{"compound": "CdMgSSe", "space_group": "R3m", "system": "(11-20) surface, 8.4 Å film", "method": "HSE06@PBE", "calculated smallest direct gap [eV]": 3.030}
{"compound": "Pb3SSeTe", "space_group": "P3m1", "system": "(11-20) surface plane, 10.9 Å thick", "method": "PW91", "calculated smallest direct gap [eV]": 0.848}
{"compound": "Al2GaP2As", "space_group": "P3m1", "system": "(11-20) surface plane, 7.9 Å thick", "method": "PBE0@PBE", "calculated smallest direct gap [eV]": 2.854}
{"compound": "In5P2AsSb2", "space_group": "Cm", "method": "r²SCAN", "remark": "doubtful: the gap is so narrow that the bands may be crossed or inverted", "calculated smallest direct gap [eV]": 0.121}